## LiAlCu6 (space group P4/mmm)
vdW-DF3-opt1 results
remark: doubtful: it includes the strain energy of another functional's geometry
mixing energy relative to LiCu3 and AlCu3 in the Pm-3m structure: -13.61 meV/atom